Computed values

amorphous InGaZnO$_4$, O atom (neighbours Ga at 1.89 Å (which has 5 O), Zn at 2.11 Å (5 O), In at 2.14 Å (5 O), In at 2.29 Å (5 O); 2.58 Å from the defect) at an O vacancy holding one H (charge +1; as H on metal; the missing O was bonded to 3 In and 1 Zn; nearest metals Zn at 1.8 Å, In at 2.2 Å, In at 2.3 Å, In at 2.5 Å and Zn at 3.0 Å) by r2SCAN (remark: not checked against measurements; a learned potential made the glass; without the cell's charged background, about 0.2 eV higher per unit of positive charge; with the core hole its sign may differ) => initial-state ΔBE(O 1s) vs. the O mean in the defect-free film 0.41 eV, initial-state O 1s core-level binding energy shift relative to the same atom in the defect-free structure 0.48 eV